Computed values

crystal	symmetry	theory	result
RbBiCl6	R-3m	BEEF-vdW	mean atomic volume 36.3 A^3/atom
LaAgF4	No. 123	hybrid DFT (HSE06)	heat of formation -3.27 eV atom⁻¹